BLYP gives MnFeAu4Pd3 (Cm) a DOS near E_F (about ±0.4 eV) of 0.582 states/eV per atom, a spin polarization near E_F of -51.00 % and a largest atomic spin magnetic moment of 3.923 μ_B. r2SCAN+SOC gives the platinum selenide Pt5Se4 (P21/c, No. 14) a DOS near E_F (about ±0.4 eV) of 0.305 states/eV per atom. HSE12s predicts that a neutral H interstitial defect in hafnium platinum germanide HfPtGe (P31m, No. 157) (simulation box of 27 atoms) has a DOS near E_F (about ±0.4 eV) of 0.235 states/eV per atom. MGGAC gives a neutral missing Ba atom (next to 12 Ag and 6 Au) in Ba-Au-Ag compound Ba2Au5Ag5 (Pmmm, No. 47) (simulation box of 24 atoms) a DOS near E_F (about ±0.4 eV) of 0.323 states/eV per atom. HSE03 predicts that La2Ni4Sb2CN (C2/m) has a DOS near E_F (about ±0.4 eV) of 0.445 states/eV per atom and an excess enthalpy over a mechanical mixture of Cmcm LaNi2SbN and Cmcm LaNi2SbC of -1.776 meV/atom. HSE predicts that Si incorporated on the As sublattice in lanthanum gold arsenide LaAuAs (P63/mmc, No. 194) (site fraction 1/8) has a DOS near E_F (about ±0.4 eV) of 0.518 states/eV per atom. HSE12s predicts that Au incorporated on the Ag sublattice (next to 6 Ag and 6 Co) in Co-Ag compound Co5Ag3 (P1, No. 1) (site fraction 1/12) (remark: doubtful: the cells may be in different spin or electronic states, so their differences needn't come from the stated change) has a DOS near E_F (about ±0.4 eV) of 0.229 states/eV per atom, a spin polarization near E_F of -11.99 %, a total spin moment per cell of 43.5 μ_B and a largest atomic spin magnetic moment of 2.487 μ_B. r²SCAN predicts that Pt substituting for Au (14-fold site) in CaAu6Si2 (P4/mmm) (1 in 24) has a DOS near E_F (about ±0.4 eV) of 0.260 states/eV per atom. GGA-PBEsol gives Mn incorporated on the Pd sublattice (next to 1 Bi, 7 Pd and 3 Se) in palladium bismuth selenide Pd4BiSe (C2/m, No. 12) (site fraction 1/16) a DOS near E_F (about ±0.4 eV) of 0.501 states/eV per atom, a spin polarization near E_F of -3.95 %, a total spin moment per cell of 3.711 μ_B and a largest atomic spin magnetic moment of 3.662 μ_B. LDA predicts that Mg incorporated on the Bi sublattice in Sc-Zr-Ni-Bi compound Sc4ZrNi2Bi (Fmmm, No. 69) (site fraction 1/4) has a DOS near E_F (about ±0.4 eV) of 1.186 states/eV per atom. r²SCAN predicts that CrMoFe8Rh2 (P-4m2) (remark: doubtful) has a DOS near E_F (about ±0.4 eV) of 0.829 states/eV per atom, a spin polarization near E_F of -14.63 %, a largest atomic spin magnetic moment of 3.259 μ_B and an excess enthalpy over a mechanical mixture of F-43m CrFe4Rh and F-43m MoFe4Rh of -0.525 meV/atom. r2SCAN+SOC predicts that a neutral O interstitial defect in calcium tin antimonide CaSn2Sb (P4/mmm, No. 123) (simulation box of 32 atoms) has a DOS near E_F (about ±0.4 eV) of 0.442 states/eV per atom. GGA-PBEsol predicts that a neutral O vacancy (site 2 of 2) in BaTa5O8 (P4/m) (28-atom cell) has a DOS near E_F (about ±0.4 eV) of 0.195 states/eV per atom. PBEsol+SOC gives P incorporated on the Se sublattice (site 1 of 4) in SnVS2Se2 (Pm, No. 6) (x_P = 25%) a DOS near E_F (about ±0.4 eV) of 0.520 states/eV per atom, a total spin moment per cell of 2.797 μ_B, a largest atomic spin magnetic moment of 1.581 μ_B and a maximum on-site orbital magnetic moment (absolute value) of 0.028 μ_B. BEEF-vdW gives a neutral Pt vacancy (site 3 of 3) in Fe6Pt5Ni (Immm) (36-atom cell) a DOS near E_F (about ±0.4 eV) of 0.765 states/eV per atom, a spin polarization near E_F of -45.16 %, a total spin moment per cell of 58.15 μ_B and a largest atomic spin magnetic moment of 2.894 μ_B. GGA-PBEsol gives Li substituting for Au in YAuSi (P31m) (1 in 9) a DOS near E_F (about ±0.4 eV) of 0.229 states/eV per atom. rev-vdW-DF2 gives a neutral Sc self-interstitial in scandium hafnium telluride ScHf3Te8 (C2/m, No. 12) (simulation box of 24 atoms) a DOS near E_F (about ±0.4 eV) of 0.271 states/eV per atom. HISS predicts that Y8As3PS3 (R-3m, No. 166) has a DOS near E_F (about ±0.4 eV) of 0.311 states/eV per atom. optB88-vdW gives Ga substituting for Al in TaRuCoAl (F-43m) (1 in 8) a DOS near E_F (about ±0.4 eV) of 0.596 states/eV per atom, a spin polarization near E_F of 40.26 %, a total spin moment per cell of 7.798 μ_B and a largest atomic spin magnetic moment of 0.814 μ_B. r2SCAN+SOC gives Zr incorporated on the Ta sublattice in titanium niobium tantalum carbide TiNb2TaC4 (P4/mmm, No. 123) (site fraction 1/4) a DOS near E_F (about ±0.4 eV) of 0.330 states/eV per atom. TM gives ordered Zr0.375Ti0.625N (F222, No. 22) a DOS near E_F (about ±0.4 eV) of 0.426 states/eV per atom. rMS-RPBEl predicts that vanadium incorporated on the Ga sublattice in D019 GaMn3 (P63/mmc, No. 194) (site fraction 1/6) (remark: not the ground state; doubtful) has a DOS near E_F (about ±0.4 eV) of 0.781 states/eV per atom, a spin polarization near E_F of -48.55 %, a total spin moment per cell of 60.85 μ_B and a largest atomic spin magnetic moment of 3.551 μ_B. GGA-PBEsol gives a neutral Nb-on-Hf antisite (site 1 of 3) in Hf3NbC2Si2 (P3m1) (32-atom cell) a DOS near E_F (about ±0.4 eV) of 0.376 states/eV per atom. GGA-PBEsol predicts that Ga substituting for Cu in Ca2CuO3 (Immm) (1 in 5) has a DOS near E_F (about ±0.4 eV) of 0.155 states/eV per atom.